## amorphous SiO₂ surface with an OH density of 4.1 nm⁻², reaction O-H* + HfCp(NMe2)3 → O-Hf(C5H5)(NMe2)2* + HNMe2 (HfCp(NMe2)3 = (cyclopentadienyl)tris(dimethylamido)hafnium) at a full inhibitor layer of butyl(dimethylamino)dimethylsilane (bound by SiMe2(nBu)(NMe2) + H* → SiC6H15* + C2H7N; 2.1 per nm²), less one molecule per cell,, 1.45 nm² supercell
optB88-vdW//r²SCAN+rVV10 results
remark: not checked against measurements; an unconfirmed saddle; one patch of a glass that a learned potential made; the slab has a lower form
E_TS − E(separated reactants): -1.20 eV
activation energy E_a referenced to the adsorbed state: 0.14 eV
inhibitor-induced shift in transition-state energy (inhibited minus uninhibited surface, each at its best site): 0.70 eV

## amorphous Si3N4 with 4.3 NH2 and 4.3 NH per nm², reaction Ru(C6H6)(chd) → Ru(C6H6)* + chd (Ru(C6H6)(chd) = (benzene)(1,3-cyclohexadiene)ruthenium) at a full inhibitor layer of acetic acid (bound by AcOH + NH2* → C2H3O2* + NH3; 4.3 per nm²), 1.16 nm² cell
HSE06-D3(BJ)//r²SCAN+rVV10 results
remark: not checked against measurements; from a constrained structure, not a true saddle; its edge-sharing tetrahedra may be unusually reactive; one patch of a glass that a learned potential made; the constraint may raise the top; the slab has a lower form; the true top may be higher
E_TS − E(separated reactants): 3.05 eV
activation energy E_a referenced to the adsorbed state: 3.91 eV
inhibitor-induced shift in transition-state energy (inhibited minus uninhibited surface, each at its best site): 1.39 eV

## amorphous Al₂O₃ surface with an OH density of 7.2 nm⁻², reaction O-H* + MoO2Cl2 → O-MoO2Cl* + HCl at a full inhibitor layer of (dimethylamino)trimethylsilane (bound by SiMe3(NMe2) + H* → SiC3H9* + C2H7N; 2.7 per nm²), less one molecule per cell,, 1.11 nm² supercell
ωB97M-V//r²SCAN+rVV10 results
remark: not checked against measurements; one patch of a glass that a learned potential made; the slab has a lower form
E_TS − E(separated reactants): -0.63 eV
activation energy E_a referenced to the adsorbed state: 0.80 eV
ΔE_rxn (separated reactants → adsorbed products): -1.02 eV
ΔE_rxn (separated reactants → separated products): -0.80 eV

## bare Ru(0001) surface, reaction Ru(EtCp)(NC4H4) → Ru(EtCp)* + NC4H4* (Ru(EtCp)(NC4H4) = (ethylcyclopentadienyl)(pyrrolyl)ruthenium) at a full inhibitor layer of acetic acid (bound by AcOH → C2H3O2* + ½ H2; 7.6 per nm²), less one molecule per cell,, 1.57 nm² supercell
rev-vdW-DF2//r²SCAN+rVV10 results
remark: not checked against measurements; a surface atom is drawn up, over an unknown barrier; an inhibitor lifts off the surface, over an unknown barrier; from a constrained structure, not a true saddle; includes a rearrangement of the surface; the inhibitors move aside, over an unknown barrier
E_TS − E(separated reactants): 6.74 eV
activation energy E_a referenced to the adsorbed state: 7.26 eV
inhibitor-induced shift in transition-state energy (inhibited minus uninhibited surface, each at its best site): 9.91 eV

## bare W(110), reaction Ru(EtCp)2 → C14H17Ru* + H* (by C-H scission; Ru(EtCp)2 = bis(ethylcyclopentadienyl)ruthenium) at a full inhibitor layer of acetic acid (bound by AcOH → C2H3O2* + ½ H2; 7.4 per nm²), less one molecule per cell,, 1.48 nm² cell
rev-vdW-DF2//r²SCAN+rVV10 results
remark: not checked against measurements
E_TS − E(separated reactants): 1.58 eV
activation energy E_a referenced to the adsorbed state: 1.94 eV
inhibitor-induced shift in transition-state energy (inhibited minus uninhibited surface, each at its best site): 5.03 eV
ΔE_rxn (separated reactants → adsorbed products): 1.26 eV